Computed values

CaPtH4 (100) surface (Immm, orthorhombic), 5.8 Å slab
functional: TM
remark: doubtful: it includes the strain energy of another functional's geometry
E_surf: 0.80 J m-2

FeRhCo2 (I-4m2, tetragonal)
functional: PBEsol
lowest optical phonon frequency at Γ (imaginary shown as negative): 159.8 cm-1